First-principles data

- gaseous Ga(NHMe), name: (methylamido)gallium: binary-encounter-Bethe (BEB) theory on Hartree-Fock orbitals with an ωB97M-V threshold (remark: not checked against measurements) peak electron-impact total ionization cross section (TICS) 8.65 Å², electron energy at the ionization cross section maximum 71 eV
- amorphous SiO₂ with 4.1 OH/nm², tetrakis(dimethylamido)hafnium adsorbed on a full inhibitor layer of 1,2,4-triazole (bound by triazole + OH* → C2H2N3* + H2O; 3.4 per nm²), less one molecule per cell,, lateral cell area: 1.45 nm²: transition-state theory on HSE06-D3(BJ)//r²SCAN+rVV10 (remark: not checked against measurements; one patch of a glass that a learned potential made; the slab has a lower form; with estimated vibrations) log10(k_des/s⁻¹) for molecular desorption at 150 °C 10.9
- a-InGaZnO₄ (low density, 5.53 g/cc), O atom (bonded to 1 In and 2 Ga; 2.77 Å from the defect) at an O vacancy (charge +2; the missing O was bonded to 1 In, 2 Ga and 1 Zn; nearest metals Ga at 2.1 Å, Ga at 2.2 Å, In at 2.5 Å, Zn at 2.8 Å and Ga at 3.7 Å): r²SCAN (remark: such values missed their lab check; a learned potential made the glass) oxygen-17 quadrupolar coupling C_Q 5.37 MHz, quadrupolar asymmetry parameter ηQ 0.56
- Pca2_1 HfO₂ (001) slab in vacuum (6 cation layers), polar axis: c, biaxial strain: -1.5%, adsorbates per 25 Å² cell: 1 OH⁻ (positive face) + 1 H⁺ (negative face): r²SCAN+rVV10 (remark: the same calculation in HSE06 missed its lab check; sensitive to the arrangement of H; the k-mesh can miss a band edge) ionisation energy I from bulk Ev at the surface with positive bound charge 6.88 eV, ionisation potential from the bulk valence band maximum at the negatively polarised face 7.22 eV
- InAs in P63mc, extrinsic stacking fault on (0001), repeated every 53 Å: HSE06 on r²SCAN geometries theoretical band gap of the perfect crystal 0.395 eV
- Cr-doped monoclinic Hf₀.₅Zr₀.₅O₂ (P21/c) with Cr on 6.25% of cation sites and charge-compensating vacancies on 1.56% of O sites, fully relaxed, single Hf₁₅Zr₁₅Cr₂O₆₃ SQS: r²SCAN+rVV10 ECN of O 3.4, mean bond length at O sites 2.122 Å
- amorphous Ga-Zn-O with Ga:Zn = 1:1, Zn atom (neighbours O at 1.80, 1.88 and 1.98 Å; nearest metal Zn at 2.71 Å; 2.51 Å from the defect) at an O vacancy (charge +2; the missing O was bonded to 2 Ga and 2 Zn; nearest metals Ga at 1.8 Å, Ga at 2.4 Å, Zn at 2.5 Å, Zn at 2.8 Å and Zn at 2.8 Å): r²SCAN (remark: not checked against measurements; a learned potential made the glass; includes a lasting rearrangement of the glass; without the cell's charged background, about 0.2 eV higher per unit of positive charge; with the core hole its sign may differ) Zn 1s XPS binding energy shift (initial-state approximation) referenced to the mean of all Zn sites in the defect-free film 0.65 eV, Zn 1s binding energy shift in the initial-state approximation, relative to the same atom without the defect 0.78 eV
- an isolated pair of neutral Br and Ru atoms, lowest electronic state found, relative to the separate atoms: scalar-relativistic MP2 (remark: not checked against measurements) pair interaction energy at an interatomic distance of 1 Å 178.0 eV, pair interaction energy at an interatomic distance of 1.1 Å 110.4 eV, pair interaction energy at an interatomic distance of 1.2 Å 68.60 eV, pair interaction energy at an interatomic distance of 1.3 Å 42.19 eV, pair interaction energy at an interatomic distance of 1.4 Å 25.55 eV, pair interaction energy at an interatomic distance of 1.5 Å 15.00 eV
- amorphous In-Ga-Zn oxide (In:Ga:Zn = 2:1:1), Ga atom (bonded to 4 O at 1.82 to 1.88 Å), defect-free, quenched sample 3: r²SCAN (remark: such values missed their lab check; a learned potential made the glass) ⁷¹Ga quadrupolar coupling constant C_Q 17.9 MHz, quadrupolar asymmetry parameter ηQ 0.37
- gaseous TaMeCl3, name: trichloro(methyl)tantalum: ωB97M-V//ωB97X-D3(BJ) (remark: a ground state's spin is unsure) energy change of the anion on relaxation from the neutral geometry -0.27 eV
- reaction Mo((CH3)3CN)2Cl2* + SiH3* → Mo((CH3)3CN)2Cl* + SiH3Cl* on Mo(110): harmonic transition-state theory on r²SCAN+rVV10//rev-vdW-DF2 (remark: the same calculation in rev-vdW-DF2 missed its lab check on barriers; only an estimate, as no saddle converged) common logarithm of the rate constant of the forward reaction in s⁻¹ per site, at 200 °C and unit coverages 4.3, common logarithm of the rate constant of the forward reaction in s⁻¹ per site, at 300 °C and unit coverages 5.6, common logarithm of the rate constant of the forward reaction in s⁻¹ per site, at 400 °C and unit coverages 6.5, log10 of the reverse rate constant in s⁻¹ at 300 °C, per site at unit coverages 12.6
- m-ZrO₂(1̄11) hydroxylated with 4.5 bridging OH nm⁻², reaction Zr(NMe2)4 → Zr(NMe2)3* + NMe2* (Zr(NMe2)4 = tetrakis(dimethylamido)zirconium) at a full inhibitor layer of acetic acid (bound by AcOH + OH* → C2H3O2* + H2O; 4.5 per nm²), less one molecule per cell,, 1.33 nm² surface unit cell, gas-phase pressure of 10 Pa: transition-state theory on optB88-vdW//r²SCAN+rVV10 (remark: not checked against measurements; from a constrained structure, not a true saddle; in the adsorbed product the ligand only bridges to the surface; the product can fall back, so it assumes a further step that takes 1 s; with estimated vibrations) common logarithm of the net per-site reaction rate in s⁻¹ at 150 °C, competition from other reactions ignored -19.1, common logarithm of the net per-site reaction rate in s⁻¹ at 250 °C, competition from other reactions ignored -19.6, common logarithm of the net per-site reaction rate in s⁻¹ at 350 °C, competition from other reactions ignored -19.8
- tetragonal (P42/nmc) ZrO2 with Y on 12.5% of the cation sites and compensating vacancies on 3.12% of the O sites, with the dopants clustered on neighbouring sites, Zr₂₈Y₄O₆₂ periodic cell, no epitaxial constraint, relaxed lattice: HSE06 on r²SCAN+rVV10 geometries (remark: not checked against measurements; the polar phase is strongly distorted) HOMO offset relative to the polar orthorhombic Pca2_1 phase, with levels aligned at the anions 0.16 eV, anion-aligned conduction band edge, with the polar Pca21 phase's conduction band edge as zero 0.08 eV
- H-covered Ru(0001) (θ = 1 ML, fcc sites), Cl atom (bonded to Ru of the surface) of reacted Cl2 (split into 2 × Cl (on Ru)), at a coverage of 0.99/nm²: r²SCAN on r²SCAN+rVV10 geometries (remark: other products may be lower) Bader charge on Cl in the ground state -0.49 e, Bader charge of Cl with the core hole (hole charge included) 0.01 e, ΔN_Bader of the adsorbate (core-hole state minus ground state, overestimates charge transfer) 0.55
- an isolated pair of neutral Pd and Pb atoms, lowest electronic state found, relative to the separate atoms: scalar-relativistic Hartree-Fock (remark: not checked against measurements) pair interaction energy at an interatomic distance of 0.4 Å 8375.0 eV, pair interaction energy at an interatomic distance of 0.45 Å 5854.8 eV, pair interaction energy at an interatomic distance of 0.5 Å 4228.3 eV, pair interaction energy at an interatomic distance of 0.6 Å 2367.9 eV, pair interaction energy at an interatomic distance of 0.7 Å 1373.4 eV, pair interaction energy at an interatomic distance of 0.8 Å 815.9 eV
- B_i (intralayer) in free-standing monolayer 2H-MoTe₂: dielectric-dependent range-separated hybrid r²SCAN (remark: such values missed their lab check) charge-state transition level (0/+1) referenced to the VBM 0.83 eV, charge-state transition level (0/+1) under the CBM 1.07 eV, (+1/0) charge transition level relative to the vacuum level -4.57 eV, charge-state transition level (-1/0) referenced to the VBM 1.29 eV, charge-state transition level (-1/0) under the CBM 0.61 eV, (0/-1) charge transition level relative to the vacuum level -4.10 eV
- amorphous In-Ga-O with In:Ga = 2:1, In atom (bonded to 6 O; 2.86 Å from the defect) at interstitial H (charge +1; as a hydroxyl; nearest metals Ga at 2.5 Å, Ga at 2.6 Å, Ga at 2.6 Å, In at 2.8 Å and In at 2.9 Å): HSE06 on r²SCAN geometries (remark: such values missed their lab check, which had only other elements; a learned potential made the glass) ¹¹⁵In NQCC (C_Q) 219 MHz
- 4H-SiC in P63mc, interstitial Ta, net spin 1 μB at charge +2 and 0 μB at charge +1: HISS (remark: such values missed their lab check) PL FWHM (0 K, electron capture, initial charge +2) 0.33 eV, emission FWHM at 0 K for hole capture in charge state +1 0.33 eV
- B20 PtAl in P213, r2SCAN structure: HSE average carrier speed at the Fermi level 7.01 ×10⁵ m/s
- O vacancy with added 2 H near the interface of HfO2 on Si(001), 0.3 Å into the amorphous HfO2 from interface 1, the upper (001) face of Si against HfO2: HSE (remark: one site in one model; the defect moves or rebonds away from this site; a nearby site is lower; not checked against measurements) binding energy (positive if bound) relative to 2 separate atoms of interstitial H 6.9 Å into the amorphous HfO2 (Fermi level at the CBM of Si) 0.98 eV
- reaction of the OH⁻ anion with SiH₂(GeH₃)–GeH₃ (model compound for SiGe) that cleaves the Si–Ge linkage in water, 3 added explicit waters, c(etchant) = 1 mol/L, along the associative path: LC-ωPBE-D3(BJ)/SMD//B3LYP-D4 (remark: this method missed its lab check; ωB97M-V's barriers for Ge and SiGe are far above those from measured etch rates) overall free-energy barrier ΔG‡ (25 °C, largest climb from the reactants or any earlier minimum) 58.8 kJ/mol, log10 k (Eyring, per bond, k in s⁻¹, 25 °C, 1 M etchant) 2.5
- amorphous InGaZnO_x (In/Ga/Zn molar ratio 10/1/1), O atom (neighbours In at 2.12 Å (which has 5 O), In at 2.18 Å (6 O), In at 2.26 Å (6 O); 2.78 Å from the defect) at interstitial H (charge -1; as H on metal; nearest metals In at 1.9 Å, In at 2.3 Å, In at 2.9 Å, Ga at 3.1 Å and Ga at 3.4 Å): LAK ΔSCF on r²SCAN geometries (remark: not checked against measurements; a learned potential made the glass; usually not the lowest form at this charge; without the cell's charged background, about 0.2 eV higher per unit of positive charge) O 1s binding energy relative to the average for oxygen in the defect-free film -0.41 eV
- sinoite (Si₂ON₂), Pdᵢ: G₀W₀@r²SCAN + r²SCAN relaxation energies (remark: a lower state may be missing; less sure for a partly filled d or f shell; an unsure finite-size correction; the host's gap may be too narrow; not converged with the cell's size; not checked against measurements) charge-state transition level (+1/+2) referenced to the VBM 0.94 eV
- the gas-phase reaction TaCl4(SH) → TaCl4 + SH: a collision-limit estimate on CCSD(T)//PBE0-D3(BJ) (remark: not checked against measurements) log10 of the upper limit to the high-pressure-limit rate constant (s⁻¹) at 200 °C -12.4, log10 of the upper limit to the high-pressure-limit rate constant (s⁻¹) at 300 °C -7.2, log10 of the upper limit to the high-pressure-limit rate constant (s⁻¹) at 400 °C -3.5